First-principles data

| Formula | Space group | Case | Functional | Result |
|---|---|---|---|---|
| Hf2VSe6 | R-3 | - | PBEsol+DMFT | maximum long-time d-shell magnetic moment in the paramagnetic phase 1.337 Bohr magnetons; highest instantaneous on-site magnetic moment of the d electrons 2.088 Bohr magnetons; m*/m_band 2.189 |
| Mg1 Ni1 O3 | R3̄ | neutral V_Ni, 40-atom cell | PBEsol+DMFT | maximum long-time d-shell magnetic moment in the paramagnetic phase 0.060 Bohr magnetons; highest instantaneous on-site magnetic moment of the d electrons 1.225 Bohr magnetons |
| CuAl₂O₄ (copper(II) aluminate) | I4₁/amd | Be_Al, 1 in 8 | PBEsol+DMFT | maximum long-time d-shell magnetic moment in the paramagnetic phase 0.904 Bohr magnetons; highest instantaneous on-site magnetic moment of the d electrons 1.036 Bohr magnetons |
| CaNiSi2 | Cmcm | (001) surface, 5.8 Å film | PBEsol+DMFT | maximum long-time d-shell magnetic moment in the paramagnetic phase 0.063 Bohr magnetons; highest instantaneous on-site magnetic moment of the d electrons 0.983 Bohr magnetons; m*/m_band 1.075 |
| La1 N1 Rh2 Si2 | I4/mmm | - | PBEsol+DMFT | maximum long-time d-shell magnetic moment in the paramagnetic phase 0.046 Bohr magnetons; highest instantaneous on-site magnetic moment of the d electrons 1.157 Bohr magnetons |
| V4PdS8 | I-4m2 | neutral O interstitial, 26-atom cell | PBEsol+DMFT | maximum long-time d-shell magnetic moment in the paramagnetic phase 0.888 Bohr magnetons; highest instantaneous on-site magnetic moment of the d electrons 2.007 Bohr magnetons |
| F8 Ni1 Y2 | C2/m | neutral V_F (next to 1 Ni and 1 Y), 33-atom cell | PBEsol+DMFT | maximum long-time d-shell magnetic moment in the paramagnetic phase 1.935 Bohr magnetons; highest instantaneous on-site magnetic moment of the d electrons 1.952 Bohr magnetons |
| D022 VPd₃ | - | - | PBEsol+DMFT | maximum long-time d-shell magnetic moment in the paramagnetic phase 1.051 Bohr magnetons; highest instantaneous on-site magnetic moment of the d electrons 2.200 Bohr magnetons |
| Bi3 Mn2 | - | (0001)-oriented slab, about 9 Å thick, with Cr for the outermost Mn | PBEsol+DMFT | maximum long-time d-shell magnetic moment in the paramagnetic phase 4.668 Bohr magnetons; highest instantaneous on-site magnetic moment of the d electrons 4.708 Bohr magnetons |
| IrCo | R-3m | (10-11) surface, 9.1 Å film | PBEsol+DMFT | maximum long-time d-shell magnetic moment in the paramagnetic phase 0.947 Bohr magnetons; highest instantaneous on-site magnetic moment of the d electrons 1.689 Bohr magnetons; m*/m_band 2.031 |
| In6 Ni1 | P4/mmm | Al_In (site 3 of 3), 1 in 24 | PBEsol+DMFT | maximum long-time d-shell magnetic moment in the paramagnetic phase 0.055 Bohr magnetons; highest instantaneous on-site magnetic moment of the d electrons 0.952 Bohr magnetons |
| Cr1 O4 Sc1 | I4₁/amd | - | PBEsol+DMFT | maximum long-time d-shell magnetic moment in the paramagnetic phase 0.977 Bohr magnetons; highest instantaneous on-site magnetic moment of the d electrons 1.831 Bohr magnetons |
| Co1 K5 O2 Se1 | P4/mmm | As_Se, 1 in 4 | PBEsol+DMFT | maximum long-time d-shell magnetic moment in the paramagnetic phase 1.983 Bohr magnetons; highest instantaneous on-site magnetic moment of the d electrons 2.098 Bohr magnetons |
| chi-WCo₃ | - | - | PBEsol+DMFT | maximum long-time d-shell magnetic moment in the paramagnetic phase 0.205 Bohr magnetons; highest instantaneous on-site magnetic moment of the d electrons 1.453 Bohr magnetons |
| Ag1 Ba1 Cr1 Te3 | P2₁/m | Rb_Ba, 1 in 4 | PBEsol+DMFT | maximum long-time d-shell magnetic moment in the paramagnetic phase 3.508 Bohr magnetons; highest instantaneous on-site magnetic moment of the d electrons 3.696 Bohr magnetons |
| B2 VRu | Pm3̄m | - | PBEsol+DMFT | maximum long-time d-shell magnetic moment in the paramagnetic phase 0.434 Bohr magnetons; highest instantaneous on-site magnetic moment of the d electrons 1.887 Bohr magnetons; m*/m_band 1.370 |
| I6 Mg2 V1 | P1̄ | - | PBEsol+DMFT | maximum long-time d-shell magnetic moment in the paramagnetic phase 3.020 Bohr magnetons; highest instantaneous on-site magnetic moment of the d electrons 3.109 Bohr magnetons |
| Au1 Co3 Sn2 | P3̄m1 | (101̄0) face, 7.5 Å film | PBEsol+DMFT | maximum long-time d-shell magnetic moment in the paramagnetic phase 1.372 Bohr magnetons; highest instantaneous on-site magnetic moment of the d electrons 1.785 Bohr magnetons; m*/m_band 3.486 |
| O4 Ta1 V1 | P2₁/c | - | PBEsol+DMFT | maximum long-time d-shell magnetic moment in the paramagnetic phase 1.945 Bohr magnetons; highest instantaneous on-site magnetic moment of the d electrons 2.154 Bohr magnetons |
| ordered MgZr₀.₅Ti₀.₅O₃ | P4mm | - | PBEsol+DMFT | maximum long-time d-shell magnetic moment in the paramagnetic phase 0.053 Bohr magnetons; highest instantaneous on-site magnetic moment of the d electrons 1.190 Bohr magnetons |
| F6 In1 V1 Zn1 | P312 | (112̄0) face, 5.3 Å film | PBEsol+DMFT | maximum long-time d-shell magnetic moment in the paramagnetic phase 1.969 Bohr magnetons; highest instantaneous on-site magnetic moment of the d electrons 2.096 Bohr magnetons |
| Co3 Ga1 Mg2 | - | (101̄0)-oriented slab, about 8 Å thick (on the ordered crystal's own axes) | PBEsol+DMFT | maximum long-time d-shell magnetic moment in the paramagnetic phase 0.842 Bohr magnetons; highest instantaneous on-site magnetic moment of the d electrons 1.511 Bohr magnetons; m*/m_band 2.375 |
| Ba1 O6 Ru1 Sb1 | P312 | - | PBEsol+DMFT | maximum long-time d-shell magnetic moment in the paramagnetic phase 2.416 Bohr magnetons; highest instantaneous on-site magnetic moment of the d electrons 2.724 Bohr magnetons |
| Ba4Cu3O6Se | Im-3m | - | PBEsol+DMFT | maximum long-time d-shell magnetic moment in the paramagnetic phase 0.115 Bohr magnetons; highest instantaneous on-site magnetic moment of the d electrons 0.727 Bohr magnetons |